Calculated properties

| Formula | Space group | Functional | Formation energy [eV/atom] |
|---|---|---|---|
| Tl3LuCd4Zn6Mn2Sc2S18 | P-3m1 | r2SCAN | -1.1 |
| VCrCoCaSe6 | No. 2 | r2SCAN | -1.0 |
| Ba2SrB2O6 | No. 12 | r2SCAN | -3.1 |
| VCa4O5 | No. 166 | r2SCAN | -3.0 |
| TaAlNiO6 | No. 163 | r2SCAN+U | -2.4 |
| Sn5MgN4 | No. 166 | r2SCAN+rVV10 | -0.1 |
| AgGeBr3 | No. 1 | r2SCAN+rVV10 | -0.5 |
| Zr3N | Cmmm | r2SCAN | -1.0 |
| Mg9TcC10N20 | No. 164 | r2SCAN | -0.6 |
| UTl2O6 | No. 150 | r2SCAN+rVV10 | -1.8 |
| Ti2NiSr6NaO12 | No. 155 | r2SCAN | -2.9 |
| ZrCu3O4 | No. 1 | r2SCAN | -1.7 |
| Ti3Ca4Sr4Ge5O24 | No. 1 | r2SCAN | -2.8 |
| LaSbTe3 | No. 11 | r2SCAN+rVV10 | -0.9 |
| Ga2GeSb | No. 6 | r2SCAN+rVV10 | -0.1 |
| Na3Os5Pb2 | P3m1 | r2SCAN | 0.0 |
| Al2Ti4N | No. 164 | SCAN | -0.8 |
| MgAl2ZrN4 | Pc | r2SCAN | -1.5 |
| CaSr4Si2 | No. 26 | r2SCAN | -0.4 |
| CuLaO3 | No. 12 | r2SCAN+U | -2.3 |
| As2TeS2 | P21/c | r2SCAN+rVV10 | -0.1 |
| Ga7Ni12GeAs4 | No. 6 | r2SCAN | -0.3 |
| NbTa3Cu2O11 | No. 15 | r2SCAN | -2.6 |
| IrBa3O5 | No. 58 | r2SCAN+rVV10 | -2.4 |
| K4AgCuGeF12 | I41md | r2SCAN+U | -2.6 |
| HfAg2GeO5 | No. 12 | r2SCAN | -1.8 |
| InC | No. 71 | r2SCAN+rVV10 | 0.8 |
| Ba2Pd | P-3m1 | optB86b-vdW | -0.4 |
| Zn4SiN4 | No. 11 | r2SCAN | -0.4 |
| RhTiAs | No. 62 | r2SCAN+rVV10 | -1.0 |
| SrAuGaSe3 | P4cc | r2SCAN | -1.1 |
| BeB2N2 | No. 58 | r2SCAN | -0.6 |